Computed values

compound & space group & system & theory & result \\
\hline
Na3BiO4 & I-42m & - & DFT-LDA & lowest q = 0 optical phonon frequency ν_opt (minus sign if imaginary) 131.3 1/cm \\
CsKCl2 & R-3m & +1% biaxial strain in the (0001) plane & DFT (PBEsol) & lowest q = 0 optical phonon frequency ν_opt (minus sign if imaginary) 68.09 1/cm; mean clamped-ion dielectric constant 2.461; direction-averaged n(0) 1.569; refractive index difference ne − no 0.003 \\
hexagonal SnGe3 & P63mc, hexagonal & (0001) biaxial strain, ε = +1% & DFT (PBEsol) & lowest q = 0 optical phonon frequency ν_opt (minus sign if imaginary) 37.79 1/cm \\
Ag3Cu3In2 & Pmm2 & - & PET-OMat-S (machine-learned potential) & lowest q = 0 optical phonon frequency ν_opt (minus sign if imaginary) 62.59 1/cm \\
α-germanium(II) telluride & R3m, rhombohedral & (0001) biaxial strain, ε = +2% & PET-OMat-S (machine-learned potential) & lowest q = 0 optical phonon frequency ν_opt (minus sign if imaginary) 80.15 1/cm \\
hexagonal WMoS2Se2 & P-6m2, hexagonal & -2% axial strain in the [1-100] direction & GFN1-xTB (tight binding) & lowest q = 0 optical phonon frequency ν_opt (minus sign if imaginary) 19.92 1/cm \\
tetragonal ZnAl7 & P4/mmm, tetragonal & - & DFT (PBEsol) & lowest q = 0 optical phonon frequency ν_opt (minus sign if imaginary) 108.2 1/cm \\
monoclinic SnPb3Se2Te2 & C2/m, monoclinic & - & PET-OMAD-S (machine-learned potential) & lowest q = 0 optical phonon frequency ν_opt (minus sign if imaginary) 18.95 1/cm \\
cubic TiSiO4 (titanium orthosilicate) & F-43m, cubic & shear strain of +3.6% between the [110] and [001] directions & PET-MAD-S 1.6 (machine-learned potential) & lowest q = 0 optical phonon frequency ν_opt (minus sign if imaginary) -53.82 1/cm \\
CdHgTe2 & P-4m2 & at 3 GPa & DFT (PBEsol) & lowest q = 0 optical phonon frequency ν_opt (minus sign if imaginary) 14.18 1/cm \\
trigonal HgZnS2 & P3m1, trigonal & in the unit cell of HgZnSe2 & DFT (PBE) & lowest q = 0 optical phonon frequency ν_opt (minus sign if imaginary) 43.93 1/cm \\
hexagonal MoSnS4 & P-6m2, hexagonal & - & rev-vdW-DF2 & lowest q = 0 optical phonon frequency ν_opt (minus sign if imaginary) 33.40 1/cm \\